Simulation summary

Task: estimate the transition-state theory on optB88-vdW//r2SCAN+rVV10 (no better than guessing on published processes) result for the initial uptake of tricarbonyl(trimethylenemethane)ruthenium after the inhibitor CF3COOH (100 Pa; a layer with a one-molecule gap in each cell wherever it stays) on bare TiN(100) vs. amorphous SiO2 (4.1 OH nm⁻²) (precursor at 10 Pa) (remark: r2SCAN+rVV10 missed its lab check on sticking probabilities; first steps on ideal surfaces, not a film's selectivity; one patch of a glass that a learned potential made; the limits are for a further step that takes 1 s or no time; the reference surface relaxed to a lower form; the slab has a lower form; this approach missed its lab check on selectivity; uptake on TiN(100) is rough).
Answer: lower bound of log10 of the TiN(100)-to-SiO2 uptake-rate ratio at 150 °C -17.0 and upper limit of lg(R_TiN(100)/R_SiO2) at T = 150 °C -6.2